DFT results

Formula  Symmetry  Case  experimental value  Theory  Computed bandgap energy [eV]
w-BN  -  -  BN (hexagonal, P63/mmc): band gap = 6.0 eV  DD-PBE0  7.0
Nb2Pd  Fmmm  -1% biaxial strain in the (100) plane  -  HSE06  0.0
Sc3BSn  Pm-3m  -  -  rMS-RPBEl  0.0
K2AcLaS4  P2/m  -  -  HSE06  3.6
Ga3Al2As3P2  Cm  +1.5% shear strain between [001] and [010]  -  r2SCANh  2.2
CrRh4CuGa2  P4/mmm  at 10 GPa  -  PBEsol+DMFT  0.0
TiGeO4  I-4m2  1 + 1 superlattice  -  HSE06  4.0
ZnPbF6  R-3  -  -  WC  2.2